First-principles data

| formula | space group | system | method | remark | substitution energy E_sub [eV] |
|---|---|---|---|---|---|
| MgHf2C | R3m | Si_C, on 1 of 7 sublattice sites | MS0 | doubtful: it includes the strain energy of another functional's geometry | 2.64 |
| α-tin monosulfide | - | Co_Sn, on 1 of 16 sublattice sites | r²SCAN | - | 1.01 |
| BaAl2S2Se2 | Cccm | As substituting for S, 1 in 8 | mBEEF | doubtful: it includes the strain energy of another functional's geometry | 2.96 |
| wolframite-type gallium tantalate | - | Zn_Ta, on 1 of 4 sublattice sites | r²SCAN+rVV10 | - | 11.41 |